Simulation summary

Q: What does PBEsol on r2SCAN+rVV10 geometries give for TiO2 with a rutile-type crystal structure ((101) film at -0.5% biaxial strain, space group P21/c, the ideal rutile cell's axes) (remark: not checked against measurements)?
A: The mean Born effective charge of Ti along a is 6.34 e, the mean Born effective charge of Ti along b is 6.32 e, the mean Born effective charge of Ti along c is 7.63 e, the mean Born effective charge of O along a is -3.17 e, the mean Born effective charge of O along b is -3.16 e and the mean Born effective charge of O along c is -3.81 e.